With LDA, we obtain for MoReS4 (space group P-6m2, no. 187) (external pressure of 2 GPa) a DOS within ~0.2 eV of E_F of 0.509 states/eV per atom and a largest on-site spin moment of 0.000 μ_B.

Calculations on GdPtHgMg (space group F-43m, no. 216) with PBEsol yield a DOS within ~0.2 eV of E_F of 0.616 states/eV per atom, a DOS spin polarization near E_F of -5.44 % and a largest on-site spin moment of 6.980 μ_B.

Calculations on NaLaHf2O6 (space group I-42m) (-1% biaxial strain in the (110) plane) with SevenNet-0 (machine-learned potential) yield an average volume per atom of 13.3 Å³ per atom.

Calculations on W3GeSi5 (space group Fmm2, no. 42) (biaxially strained by +1.5% in the (001) plane) with PBEsol yield a lattice constant a of 4.624 angstrom, a lattice parameter b of 13.87 angstrom, a c of 7.833 angstrom, a D_calc of 10.11 g/cm3, a mean distance to the closest neighbouring atom of 2.589 angstrom and a shortest Ge–neighbor distance in the first coordination shell of 2.594 angstrom.

With r2SCAN, we obtain for Ba3CoGe5O14 (space group P321, no. 150) a magnetization M of 0.13 Bohr magnetons per atom.

Calculations on NbTi3Si8 (space group Pmm2) (+2% uniaxial strain along [100]) with PBEsol yield a computed electronic band gap of 0.00 eV.

Calculations on CrAlO2Cl2 (space group Pmm2, no. 25) (+3% strain applied along the [010] axis) with HSE06 yield a magnetization M of 0.50 Bohr magnetons per atom.

With HSE06@PBE, we obtain for WMoS3Se (space group P3m1, no. 156) (-1.2% strain applied along the [0001] axis) a computed E_g^dir of 1.956 eV.

With HSE06@PBE, we obtain for InGa3Se4 (space group Cm, no. 8) (biaxially strained by -0.8% in the (100) plane) a computed electronic band gap of 1.61 eV.

Calculations on an isolated sheet of FePS4 (with the lattice vectors of NiPS4) with PBE yield a DOS within ~0.2 eV of E_F of 0.504 states/eV per atom, a DOS spin polarization near E_F of -99.00 % and a largest on-site spin moment of 0.877 μ_B.

Calculations on Sc2Ge2Te5 (space group P-3m1, no. 164) with rev-vdW-DF2 yield a lattice constant a of 4.169 angstrom, a c of 17.06 angstrom, a D_calc of 5.646 g/cm3, a mean distance to the closest neighbouring atom of 2.916 angstrom, a shortest Te–neighbor distance in the first coordination shell of 2.843 angstrom and a distance from tellurium to the furthest atom in its first coordination sphere of 3.065 angstrom.

Calculations on Cd2SSe (space group P4/mmm, no. 123) (+1.6% strain applied along the [001] axis) with PBEsol yield a lattice constant a of 3.889 angstrom, a c of 5.621 angstrom, a D_calc of 6.560 g/cm3, a mean distance to the closest neighbouring atom of 2.750 angstrom, a shortest Se–neighbor distance in the first coordination shell of 2.750 angstrom and a distance from selenium to the furthest atom in its first coordination sphere of 2.811 angstrom.